Relaxed structures from a DFT study of interstitial O near the interface of SiO2 on the polar faces of 4H-SiC

They can include metastable forms and reference structures, such as a clean host or a free molecule. Learned potentials proposed many of the starting structures, and made any amorphous part.

A periodic cell (C91H8O64Si120, charge -2), relaxed in r2SCAN:
283
Lattice="11.0972 0 0 -0.4268 11.089 0 -0.8096 0.6209 25.9901" pbc="T T T"
C 4.044 4.671 0.505
C 3.148 7.668 0.619
C 4.918 1.69 0.666
C 0.942 5.332 0.724
C 6.136 6.901 0.699
C 8.27 9.084 0.704
C 2.321 10.613 0.711
C 10.84 0.17 0.764
C 7.928 1.079 0.781
C 1.874 2.427 0.768
C 9.982 3.089 0.79
C 7.017 3.931 0.791
C 9.163 6.116 0.806
C 0.174 8.338 0.79
C 5.346 9.8 0.887
Si 2.739 5.89 1.138
Si 3.633 2.914 1.215
Si 1.476 0.69 1.338
Si 6.543 2.211 1.346
Si 5.717 5.166 1.28
Si 7.832 7.373 1.329
Si 4.857 8.109 1.349
Si 1.895 8.899 1.293
Si 7.028 10.354 1.312
Si 4.043 11.076 1.272
Si 0.589 3.604 1.368
Si 8.715 4.359 1.383
Si -0.239 6.635 1.412
Si 9.979 9.555 1.353
Si 9.617 1.399 1.495
C 2.734 5.872 3.12
C 3.605 2.932 3.175
C 5.714 5.143 3.199
C 7.862 7.354 3.229
C 4.859 8.086 3.242
C 1.895 8.842 3.216
C 7.036 10.345 3.231
C 4.029 11.062 3.232
C 1.463 0.7 3.253
C 9.593 1.421 3.34
C 6.584 2.186 3.255
C 0.603 3.639 3.262
C 8.723 4.393 3.265
C -0.234 6.607 3.278
C 9.994 9.557 3.255
Si 3.184 1.201 3.832
Si 5.294 3.413 3.835
Si 2.329 4.152 3.806
Si 7.423 5.627 3.841
Si 4.43 6.363 3.82
Si 1.489 7.111 3.825
Si 6.576 8.601 3.833
Si 3.596 9.346 3.845
Si 6.15 0.459 3.851
Si 0.207 1.921 3.905
Si 8.284 2.662 3.882
Si 10.435 4.876 3.876
Si 9.571 7.84 3.869
Si 0.617 10.061 3.858
Si 8.724 10.783 3.9
C 2.331 4.15 5.737
C 7.432 5.621 5.748
C 4.442 6.361 5.737
C 1.485 7.099 5.741
C 6.582 8.587 5.744
C 6.162 0.441 5.762
C 3.177 1.196 5.761
C 0.195 1.921 5.795
C 8.291 2.657 5.777
C 5.304 3.406 5.752
C 10.434 4.876 5.768
C 9.576 7.833 5.767
C 3.599 9.326 5.762
C 0.615 10.054 5.772
C 8.722 10.78 5.79
Si 1.477 0.692 6.39
Si 9.575 1.42 6.38
Si 6.578 2.16 6.37
Si 3.603 2.914 6.375
Si 0.632 3.652 6.37
Si 8.72 4.385 6.364
Si 5.72 5.132 6.356
Si 2.751 5.866 6.372
Si -0.223 6.604 6.358
Si 7.857 7.351 6.355
Si 4.873 8.088 6.361
Si 1.901 8.822 6.376
Si 10.008 9.556 6.39
Si 7.008 10.302 6.387
Si 4.029 11.049 6.379
C -0.218 6.601 8.248
C 7.859 7.35 8.242
C 1.474 0.688 8.294
C 9.573 1.41 8.263
C 6.577 2.146 8.266
C 3.607 2.904 8.289
C 0.638 3.647 8.262
C 8.726 4.377 8.254
C 5.722 5.13 8.251
C 2.752 5.86 8.284
C 4.881 8.082 8.27
C 1.901 8.815 8.281
C 10.008 9.553 8.286
C 7.01 10.298 8.292
C 4.029 11.039 8.291
Si 10.034 3.124 8.85
Si 6.988 3.875 8.838
Si 9.158 6.131 8.826
Si 7.87 0.935 8.913
Si 4.878 1.669 8.934
Si 1.905 2.418 8.919
Si 4.028 4.626 8.914
Si 1.048 5.364 8.906
Si 6.159 6.849 8.886
Si 3.183 7.583 8.912
Si 0.194 8.318 8.898
Si 8.293 9.063 8.9
Si 5.304 9.801 8.918
Si 2.327 10.54 8.911
Si -0.668 11.283 8.905
C 10.048 3.106 10.718
C 6.982 3.86 10.696
C 9.16 6.13 10.682
C 7.876 0.933 10.833
C 1.904 2.42 10.835
C 4.035 4.621 10.831
C 1.049 5.354 10.825
C 6.164 6.841 10.791
C 3.19 7.579 10.827
C 0.191 8.306 10.797
C 8.294 9.055 10.802
C 5.308 9.795 10.831
C 2.324 10.534 10.807
C -0.671 11.285 10.806
C 4.877 1.661 10.873
Si 8.729 4.365 11.109
Si 1.471 0.685 11.411
Si 5.768 5.103 11.393
Si -0.259 6.572 11.4
Si 7.88 7.309 11.391
Si 1.895 8.809 11.421
Si 10.011 9.553 11.4
Si 7.02 10.288 11.443
Si 9.585 1.435 11.457
Si 6.603 2.173 11.455
Si 3.598 2.91 11.501
Si 0.601 3.632 11.457
Si 2.762 5.854 11.458
Si 4.9 8.07 11.465
Si 4.019 11.007 11.479
C 8.737 4.342 12.836
C 1.477 0.68 13.272
C 5.814 5.083 13.278
C -0.285 6.538 13.307
C 7.901 7.274 13.292
C 1.878 8.8 13.3
C 10.015 9.562 13.275
C 7.023 10.28 13.335
C 9.584 1.455 13.448
C 6.619 2.177 13.395
C 0.563 3.63 13.416
C 2.782 5.863 13.37
C 4.92 8.056 13.413
C 4.018 10.982 13.405
C 3.581 2.923 13.472
Si 7.635 5.442 13.809
Si 8.355 2.882 13.895
Si 10.194 4.797 13.861
Si 4.554 6.3 13.933
Si 1.42 7.077 13.906
Si 9.596 7.818 13.855
Si 0.617 10.048 13.891
Si 8.728 10.777 13.947
Si 6.169 0.423 13.967
Si 3.163 1.147 13.971
Si 0.23 1.876 14
Si 5.347 3.414 13.97
Si 2.246 4.197 14.048
Si 6.662 8.528 13.972
Si 3.558 9.216 14.038
C 8.718 4.413 15.162
H 1.258 7.152 15.353
O 9.541 7.941 15.488
O 0.668 10.208 15.539
O 6.062 0.387 15.581
O 2.962 1.013 15.604
O 5.516 3.621 15.602
O 4.793 6.157 15.564
O 6.989 8.554 15.606
O 8.733 10.506 15.581
O 0.45 1.662 15.66
O 1.989 4.472 15.664
O 3.334 8.924 15.655
Si 1.537 0.533 16.239
H 8.697 4.452 16.248
Si 8.486 8.994 16.151
Si 5.186 4.905 16.534
H 10.419 1.784 17.032
Si 6.231 0.699 17.145
Si 2.394 5.108 17.109
O 2.441 6.726 17.101
Si 3.102 8.214 17.114
O 7.462 1.73 17.293
O 3.878 4.551 17.41
O 4.892 1.416 17.717
O 6.272 5.264 17.667
O 8.756 8.914 17.716
O 4.574 8.121 17.763
O 1.226 11.465 17.835
O 10.041 1.511 17.88
O 6.084 10.357 17.866
O 2.133 9.085 18.066
O 1.497 4.534 18.321
Si 8.628 2.088 18.361
O 8.705 3.713 18.505
Si 5.583 9.019 18.644
O 8.94 6.417 18.686
Si 8.404 7.93 18.953
Si 1.494 10.285 18.954
Si 4.558 2.155 19.129
O 6.791 8.03 19.065
O 2.991 2.533 19.22
Si 5.883 4.988 19.265
O 5.485 3.432 19.385
Si 8.704 5.01 19.482
Si 1.88 3.624 19.634
O 0.085 9.92 19.633
O 8.225 1.324 19.72
H 4.833 5.879 19.745
O 4.814 9.489 19.962
O 0.517 2.916 20.142
O 7.231 5.173 20.138
O 4.987 1.092 20.249
O 2.505 10.641 20.18
O 9.089 8.496 20.282
O 9.809 4.785 20.622
Si 4.062 10.713 20.693
Si -0.948 9.588 20.841
O 2.45 4.537 20.858
Si 8.698 1.049 21.248
Si -0.511 3.507 21.272
O 9.316 10.893 21.294
O 9.523 2.382 21.675
O 1.059 6.551 21.728
O 7.372 0.784 22.113
O -0.151 8.9 22.065
Si 1.672 5.109 22.179
O 4.542 10.609 22.22
O 0.41 4.101 22.468
Si 0.243 7.499 22.767
Si 5.591 11.597 23.027
O 9.953 6.732 23.173
O 5.271 1.849 23.422
O 2.575 5.316 23.48
O 8.722 4.502 24.119
O 1.212 7.598 24.058
O 1.79 9.949 24.133
O 2.39 2.008 24.226
O 9.633 2.086 24.298
O 4.999 6.125 24.278
O 3.894 8.38 24.294
O 6.612 8.386 24.286
O 8.72 10.447 24.345
O 6.155 10.838 24.34
O 4.34 3.706 24.409
O 0.043 11.517 24.357
Si 9.53 5.887 24.479
Si 4.048 2.078 24.6
Si 3.725 5.127 24.619
Si 2.334 8.585 24.729
Si 5.249 7.634 24.817
Si 7.287 9.804 24.837
Si 1.707 11.489 24.756
O 3.443 11.505 24.829
Si 10.098 0.63 24.872
Si 8.702 3.158 25.062
O -0.168 5.64 25.301
O 8.52 6.83 25.34
O 7.35 2.201 25.37
H 1.027 3.03 25.658
H 6.217 4.515 25.687
H -0.661 8.93 25.683
H 4.517 10.428 25.785

A periodic cell (C91H8O64Si120, charge +1, net moment 1 μB), relaxed in HSE06:
283
Lattice="11.0972 0 0 -0.4268 11.089 0 -0.8096 0.6209 25.9901" pbc="T T T"
O 5.27 9.02 0.286
C 4.049 4.624 0.504
C 5.416 10.31 0.53
C 4.925 1.711 0.65
C 3.111 7.546 0.635
C 8 1.099 0.738
C 0.946 5.273 0.726
C 6.168 6.734 0.713
C 8.238 9.031 0.714
C 10.86 0.094 0.781
C 1.888 2.363 0.773
C 10.028 3.044 0.8
C 7.056 3.861 0.782
C 9.182 6.063 0.805
C 0.181 8.278 0.811
C 2.351 10.538 0.777
Si 2.715 5.797 1.187
Si 3.61 2.923 1.251
Si 5.741 5.047 1.309
Si 4.816 7.805 1.335
Si 4.417 0.092 1.412
Si 1.47 0.644 1.397
Si 6.6 2.189 1.375
Si 0.61 3.561 1.407
Si 8.747 4.314 1.4
Si -0.231 6.571 1.445
Si 7.839 7.294 1.358
Si 1.896 8.793 1.365
Si 9.984 9.482 1.393
Si 7.185 10.42 1.353
Si 9.688 1.373 1.528
C 2.745 5.823 3.133
C 6.598 2.143 3.248
C 3.617 2.891 3.175
C 5.726 5.086 3.204
C 7.875 7.304 3.233
C 4.881 8.072 3.174
C 1.905 8.79 3.239
C 7.039 10.312 3.213
C 1.473 0.654 3.271
C 9.608 1.377 3.348
C 0.621 3.596 3.277
C 8.739 4.346 3.268
C -0.222 6.559 3.294
C 9.999 9.507 3.267
C 4.043 11.037 3.255
Si 2.339 4.113 3.846
Si 4.444 6.315 3.83
Si 6.599 8.554 3.831
Si 6.175 0.432 3.886
Si 3.178 1.178 3.882
Si 0.219 1.886 3.942
Si 8.303 2.628 3.906
Si 5.306 3.373 3.866
Si 10.447 4.833 3.905
Si 7.438 5.578 3.863
Si 1.494 7.056 3.864
Si 9.582 7.789 3.899
Si 3.602 9.298 3.859
Si 0.62 10.013 3.894
Si 8.746 10.742 3.928
C 2.345 4.116 5.744
C 7.442 5.586 5.746
C 4.455 6.338 5.722
C 1.494 7.063 5.749
C 6.588 8.558 5.723
C 3.612 9.295 5.747
C 6.172 0.41 5.761
C 3.185 1.165 5.769
C 0.204 1.887 5.805
C 8.298 2.623 5.776
C 5.312 3.37 5.753
C 10.444 4.84 5.775
C 9.584 7.797 5.772
C 0.623 10.019 5.779
C 8.727 10.746 5.791
Si 1.482 0.658 6.418
Si 9.581 1.389 6.4
Si 6.588 2.131 6.392
Si 3.613 2.885 6.404
Si 0.641 3.621 6.395
Si 8.729 4.353 6.383
Si 5.731 5.103 6.367
Si 2.762 5.836 6.391
Si -0.215 6.569 6.38
Si 7.864 7.318 6.366
Si 4.886 8.061 6.374
Si 1.91 8.788 6.394
Si 10.014 9.519 6.412
Si 7.015 10.268 6.405
Si 4.038 11.017 6.399
C 5.725 5.108 8.242
C -0.211 6.577 8.247
C 7.861 7.329 8.234
C 1.48 0.664 8.296
C 9.577 1.385 8.262
C 6.581 2.12 8.264
C 3.614 2.88 8.29
C 0.646 3.623 8.262
C 8.731 4.353 8.251
C 2.761 5.837 8.28
C 4.887 8.059 8.26
C 1.91 8.792 8.277
C 10.013 9.529 8.285
C 7.014 10.273 8.286
C 4.036 11.014 8.286
Si 6.991 3.854 8.841
Si 9.163 6.111 8.828
Si 7.875 0.913 8.924
Si 4.883 1.646 8.948
Si 1.91 2.396 8.934
Si 10.041 3.101 8.857
Si 4.034 4.604 8.925
Si 1.054 5.342 8.917
Si 6.164 6.827 8.892
Si 3.19 7.561 8.921
Si 0.2 8.295 8.906
Si 8.297 9.04 8.909
Si 5.309 9.778 8.927
Si 2.333 10.517 8.922
Si -0.663 11.261 8.916
C 10.052 3.09 10.71
C 6.982 3.845 10.685
C 9.162 6.119 10.671
C 7.878 0.919 10.825
C 1.908 2.407 10.831
C 4.038 4.606 10.823
C 1.052 5.34 10.819
C 6.165 6.828 10.782
C 3.194 7.565 10.819
C 0.195 8.292 10.789
C 8.295 9.042 10.796
C 5.309 9.78 10.824
C 2.328 10.521 10.803
C -0.669 11.271 10.799
C 4.88 1.647 10.868
Si 8.732 4.352 11.094
Si 1.472 0.672 11.41
Si 5.771 5.09 11.391
Si -0.258 6.558 11.4
Si 7.881 7.296 11.391
Si 1.897 8.796 11.421
Si 10.013 9.539 11.397
Si 7.019 10.277 11.442
Si 9.586 1.423 11.458
Si 6.605 2.162 11.455
Si 3.601 2.898 11.505
Si 0.603 3.619 11.461
Si 2.764 5.841 11.456
Si 4.901 8.057 11.467
Si 4.022 10.995 11.484
C 8.738 4.336 12.815
C 1.475 0.675 13.262
C 5.817 5.08 13.266
C -0.287 6.529 13.296
C 7.899 7.266 13.281
C 1.877 8.794 13.291
C 10.015 9.555 13.261
C 7.018 10.278 13.325
C 9.581 1.451 13.425
C 6.62 2.176 13.381
C 0.562 3.624 13.406
C 2.783 5.857 13.355
C 4.918 8.054 13.403
C 4.019 10.978 13.401
C 3.581 2.92 13.46
Si 10.192 4.79 13.844
Si 7.638 5.434 13.792
Si 9.594 7.812 13.846
Si 8.355 2.88 13.874
Si 4.554 6.297 13.92
Si 1.42 7.069 13.894
Si 0.616 10.044 13.883
Si 8.728 10.773 13.926
Si 6.168 0.428 13.966
Si 3.16 1.145 13.961
Si 0.223 1.872 13.989
Si 5.348 3.414 13.961
Si 2.244 4.196 14.041
Si 6.663 8.525 13.96
Si 3.553 9.213 14.034
C 8.719 4.405 15.13
H 1.259 7.141 15.34
O 4.791 6.164 15.546
O 9.536 7.944 15.474
O 0.665 10.214 15.525
O 6.061 0.443 15.58
O 2.949 1.025 15.589
O 0.425 1.659 15.646
O 5.51 3.633 15.588
O 6.99 8.564 15.587
O 3.32 8.941 15.649
O 8.734 10.514 15.553
O 1.986 4.489 15.653
Si 8.485 9.006 16.122
Si 1.523 0.545 16.213
H 8.703 4.447 16.215
Si 5.179 4.917 16.516
Si 6.211 0.766 17.141
H 10.402 1.786 17.07
Si 2.393 5.142 17.087
O 2.437 6.756 17.082
Si 3.062 8.254 17.111
O 7.446 1.787 17.312
O 3.87 4.574 17.398
O 6.261 5.286 17.65
O 4.881 1.494 17.727
O 8.742 8.962 17.689
O 4.513 8.209 17.804
O 1.21 11.5 17.813
O 10.018 1.575 17.93
O 6.044 10.428 17.875
O 2.056 9.101 18.056
O 1.497 4.601 18.32
Si 8.606 2.181 18.363
O 8.707 3.803 18.493
Si 5.56 9.087 18.645
O 8.938 6.501 18.705
Si 8.372 8.004 18.93
Si 1.46 10.327 18.928
O 6.763 8.087 19.038
Si 4.543 2.24 19.127
Si 5.867 5.055 19.245
O 2.981 2.621 19.274
O 5.468 3.505 19.419
Si 8.684 5.092 19.472
Si 1.877 3.726 19.641
H 4.82 5.957 19.716
O 0.055 10.033 19.658
O 8.182 1.489 19.764
O 4.858 9.568 20.008
O 7.212 5.244 20.126
O 2.496 10.67 20.147
O 0.526 3.022 20.188
O 4.953 1.176 20.262
O 9.023 8.616 20.261
O 9.776 4.868 20.635
Si 4.041 10.786 20.652
Si 10.07 9.708 20.807
O 2.425 4.68 20.866
Si 8.675 1.194 21.26
Si -0.52 3.619 21.28
O 9.235 10.998 21.315
O 9.541 2.482 21.742
O 1.036 6.722 21.75
O -0.274 9.029 22.075
O 7.341 0.983 22.182
Si 1.642 5.271 22.157
O 4.482 10.736 22.217
O 0.404 4.243 22.482
Si 0.162 7.644 22.746
Si 5.622 11.563 23.025
O 9.95 6.783 23.209
O 2.514 5.541 23.5
O 5.261 1.607 23.863
O 8.839 4.445 24.128
O 1.085 7.922 24.056
O 4.019 3.691 24.177
O 6.182 10.653 24.228
O 9.781 2.006 24.342
O 5.11 5.915 24.321
O 3.867 8.004 24.259
O 6.638 8.234 24.33
O 2.646 1.527 24.378
O 2.411 10.059 24.376
O 8.711 10.349 24.382
O 0.015 11.199 24.376
Si 9.587 5.872 24.477
Si 3.659 5.177 24.582
Si 4.065 2.219 24.736
Si 5.298 7.448 24.825
Si 2.415 8.494 24.763
Si 7.285 9.671 24.833
Si 1.524 11.271 24.916
Si 9.645 11.598 24.904
Si 8.836 3.111 25.061
O -0.109 5.653 25.309
O 7.484 2.126 25.378
O 8.547 6.752 25.366
H 4.81 11.43 25.578
H 0.997 2.998 25.669
H 6.26 4.478 25.679
H -0.645 8.852 25.708

A periodic cell (C91H8O64Si120), relaxed in HSE06:
283
Lattice="11.0972 0 0 -0.4268 11.089 0 -0.8096 0.6209 25.9901" pbc="T T T"
C 4.043 4.639 0.487
C 3.139 7.646 0.636
C 0.939 5.327 0.731
C 6.126 6.881 0.712
C 8.222 9.084 0.705
C 2.313 10.61 0.743
C 10.827 0.147 0.785
C 7.937 1.083 0.775
C 1.865 2.409 0.767
C 9.991 3.082 0.815
C 7.009 3.901 0.818
C 9.152 6.103 0.812
C 0.151 8.324 0.81
C 5.271 9.833 0.837
C 4.945 1.632 0.882
Si 3.603 2.923 1.249
Si 2.728 5.867 1.167
Si 5.713 5.143 1.3
Si 1.87 8.853 1.338
Si 6.992 10.369 1.313
Si 1.442 0.69 1.388
Si 0.585 3.605 1.399
Si 8.716 4.349 1.412
Si -0.252 6.615 1.442
Si 7.822 7.359 1.35
Si 4.847 8.101 1.354
Si 9.945 9.533 1.381
Si 9.613 1.394 1.525
Si 6.614 2.212 1.487
Si 3.999 11.028 1.47
C 2.735 5.853 3.125
C 3.612 2.906 3.18
C 5.708 5.124 3.205
C 7.854 7.342 3.237
C 4.855 8.08 3.238
C 1.887 8.826 3.233
C 7.012 10.335 3.224
C 1.455 0.684 3.27
C 6.603 2.175 3.336
C 0.606 3.625 3.276
C 8.722 4.378 3.283
C -0.242 6.591 3.294
C 9.976 9.541 3.266
C 4.009 11.029 3.322
C 9.589 1.408 3.359
Si 2.329 4.138 3.831
Si 4.431 6.351 3.834
Si 1.48 7.087 3.848
Si 6.155 0.441 3.909
Si 3.165 1.19 3.885
Si 0.199 1.91 3.934
Si 8.302 2.657 3.939
Si 5.296 3.406 3.875
Si 10.432 4.863 3.902
Si 7.42 5.614 3.862
Si 9.561 7.823 3.893
Si 6.571 8.587 3.851
Si 3.584 9.305 3.902
Si 0.599 10.042 3.885
Si 8.708 10.769 3.918
C 2.332 4.136 5.741
C 4.44 6.35 5.737
C 1.481 7.083 5.746
C 6.575 8.575 5.748
C 6.157 0.425 5.788
C 3.169 1.185 5.781
C 0.191 1.907 5.806
C 8.295 2.647 5.806
C 5.297 3.393 5.768
C 10.432 4.861 5.778
C 7.428 5.607 5.754
C 9.57 7.819 5.775
C 3.591 9.304 5.786
C 0.608 10.039 5.78
C 8.711 10.766 5.795
Si 1.469 0.677 6.415
Si 9.572 1.405 6.403
Si 6.576 2.149 6.396
Si 3.599 2.904 6.403
Si 0.629 3.639 6.388
Si 8.719 4.376 6.388
Si 5.716 5.122 6.373
Si 2.749 5.853 6.387
Si -0.228 6.59 6.373
Si 7.851 7.338 6.369
Si 4.872 8.071 6.384
Si 1.891 8.804 6.4
Si 9.998 9.541 6.406
Si 7.004 10.285 6.413
Si 4.022 11.032 6.408
C -0.22 6.589 8.248
C 7.853 7.339 8.243
C 1.469 0.675 8.301
C 9.57 1.396 8.27
C 6.572 2.134 8.273
C 3.603 2.893 8.296
C 0.636 3.635 8.263
C 8.723 4.367 8.261
C 5.717 5.12 8.252
C 2.749 5.848 8.283
C 4.878 8.068 8.275
C 1.895 8.801 8.287
C 10.002 9.541 8.288
C 7.006 10.285 8.299
C 4.024 11.026 8.299
Si 6.983 3.865 8.843
Si 9.155 6.123 8.831
Si 7.867 0.923 8.925
Si 4.873 1.658 8.948
Si 1.9 2.407 8.931
Si 10.033 3.112 8.855
Si 4.024 4.615 8.924
Si 1.044 5.353 8.915
Si 6.157 6.837 8.896
Si 3.18 7.57 8.921
Si 0.188 8.306 8.905
Si 8.289 9.051 8.909
Si 5.3 9.788 8.929
Si 2.321 10.527 8.921
Si -0.673 11.271 8.916
C 10.047 3.095 10.713
C 6.977 3.85 10.69
C 9.157 6.123 10.676
C 7.873 0.924 10.83
C 1.901 2.411 10.833
C 4.032 4.611 10.827
C 1.046 5.344 10.822
C 6.161 6.831 10.788
C 3.187 7.567 10.823
C 0.185 8.295 10.791
C 8.289 9.046 10.8
C 5.303 9.784 10.829
C 2.32 10.524 10.804
C -0.675 11.275 10.803
C 4.873 1.652 10.871
Si 8.727 4.356 11.093
Si 1.466 0.675 11.408
Si 5.766 5.093 11.391
Si -0.263 6.561 11.398
Si 7.877 7.299 11.39
Si 1.888 8.798 11.414
Si 10.007 9.542 11.396
Si 7.015 10.279 11.441
Si 9.582 1.427 11.457
Si 6.6 2.165 11.452
Si 3.594 2.902 11.502
Si 0.597 3.623 11.46
Si 2.758 5.844 11.458
Si 4.897 8.058 11.465
Si 4.015 10.998 11.477
C 8.736 4.334 12.815
C 1.473 0.673 13.262
C 5.815 5.075 13.267
C -0.289 6.527 13.295
C 7.898 7.264 13.282
C 1.871 8.79 13.282
C 10.012 9.554 13.262
C 7.018 10.275 13.326
C 9.58 1.45 13.431
C 6.618 2.172 13.379
C 0.56 3.623 13.41
C 2.78 5.853 13.362
C 4.919 8.047 13.402
C 4.015 10.974 13.392
C 3.578 2.916 13.459
Si 10.189 4.788 13.844
Si 7.635 5.432 13.791
Si 9.593 7.809 13.842
Si 8.352 2.878 13.873
Si 4.553 6.288 13.923
Si 1.416 7.068 13.893
Si 0.614 10.04 13.877
Si 8.726 10.771 13.926
Si 6.165 0.422 13.956
Si 3.16 1.14 13.956
Si 0.225 1.868 13.989
Si 5.346 3.406 13.955
Si 2.243 4.188 14.042
Si 6.663 8.521 13.959
Si 3.551 9.207 14.011
C 8.715 4.405 15.13
H 1.252 7.142 15.34
O 4.793 6.135 15.549
O 9.543 7.938 15.471
O 0.668 10.202 15.52
O 6.048 0.423 15.569
O 2.959 1.012 15.586
O 0.442 1.649 15.646
O 5.513 3.608 15.584
O 6.998 8.556 15.588
O 3.31 8.916 15.617
O 8.736 10.509 15.556
O 1.993 4.455 15.661
Si 8.494 8.999 16.12
Si 1.536 0.526 16.21
H 8.698 4.447 16.215
Si 5.187 4.887 16.516
H 10.435 1.78 17.016
Si 6.23 0.729 17.127
Si 2.405 5.1 17.097
O 2.441 6.714 17.074
Si 3.103 8.197 17.065
O 7.466 1.754 17.278
O 3.885 4.539 17.406
O 4.904 1.445 17.736
O 6.274 5.228 17.654
O 4.592 8.109 17.667
O 8.765 8.941 17.685
O 6.082 10.38 17.835
O 1.237 11.457 17.808
O 10.05 1.567 17.876
O 2.152 9.068 18.035
Si 8.637 2.16 18.314
O 1.528 4.554 18.341
O 8.73 3.781 18.448
Si 5.585 9.009 18.548
O 8.97 6.466 18.684
Si 8.397 7.965 18.915
Si 1.494 10.261 18.9
O 6.787 8.033 18.999
Si 4.579 2.165 19.155
O 3.031 2.593 19.324
Si 5.897 4.978 19.25
O 5.527 3.419 19.437
Si 8.717 5.054 19.449
O 0.084 9.886 19.571
O 8.227 1.467 19.712
Si 1.914 3.695 19.675
H 4.84 5.862 19.732
O 4.772 9.441 19.851
O 7.249 5.197 20.112
O 4.973 1.05 20.248
O 0.567 2.975 20.21
O 2.48 10.61 20.156
O 9.028 8.569 20.258
O 9.812 4.819 20.604
Si 4.048 10.649 20.601
Si -0.979 9.645 20.758
O 2.433 4.669 20.895
Si 8.745 1.133 21.192
O 9.36 10.993 21.198
Si -0.497 3.579 21.285
O 9.554 2.44 21.72
O 1.008 6.709 21.747
O 7.433 0.772 22.07
O -0.245 9.018 22.052
O 4.598 10.459 22.116
Si 1.629 5.274 22.176
O 0.407 4.223 22.487
Si 0.164 7.644 22.763
Si 5.639 11.477 22.85
O 5.154 1.695 23.094
O 9.937 6.807 23.219
O 2.472 5.606 23.521
O 3.985 3.755 24.004
O 2.555 1.574 24.111
Si 4.056 2.188 24.134
O 8.786 4.488 24.138
O 1.097 7.954 24.053
O 5.06 6.009 24.331
O 3.88 8.175 24.281
O 6.581 8.368 24.295
O 2.365 10.137 24.343
O 6.072 10.823 24.267
O 9.735 2.079 24.35
O 8.626 10.465 24.351
O -0.041 11.259 24.374
Si 9.543 5.906 24.493
Si 3.643 5.201 24.572
Si 5.275 7.544 24.836
Si 2.399 8.582 24.777
Si 7.206 9.802 24.838
Si 1.489 11.367 24.867
Si 9.594 11.672 24.913
Si 8.762 3.153 25.086
O -0.147 5.701 25.314
O 7.414 2.179 25.388
O 8.493 6.79 25.365
O 4.641 1.859 25.584
H 0.971 3.043 25.662
H 6.225 4.446 25.717
H -0.682 8.897 25.706
H 4.407 10.506 25.739
